{"compound": "cubic SrTiO3", "space_group": "Pm-3m", "system": "Si substituting for Ti, 1 in 8", "method": "r²SCAN", "substitution energy E_sub [eV]": 2.13}
{"compound": "Mg4AgCu", "space_group": "I422", "system": "(100) surface, 6.5 Å film", "method": "HISS", "computed VBM–CBM gap [eV]": 0.00}
{"compound": "Ca₂Pt₇GaSi₃", "space_group": "I-4m2", "system": "Bi_Si center (5-fold site), 1-in-6 replacement", "method": "r2SCAN+SOC", "remark": "doubtful: it includes the strain energy of another functional's geometry", "substitution energy E_sub [eV]": 2.91}
{"compound": "Zr2V3Cr", "space_group": "R-3m", "system": "Hf substituting for Zr, 1 in 8", "method": "r²SCAN", "substitution energy E_sub [eV]": -0.10}